Computed values

When Sr3SSe2(11-20) in No. 164 (4.3 Å thick layer) is calculated with DFT (LDA), the ionization potential (IP) is 4.5 eV.
We ran DFT (LDA) on BaIr2As2(1 0 0) in No. 139 (8.1 Å thick layer) (remark: doubtful: it includes the strain energy of another functional's geometry) and found that its surface energy γ is 1.1 J m-2.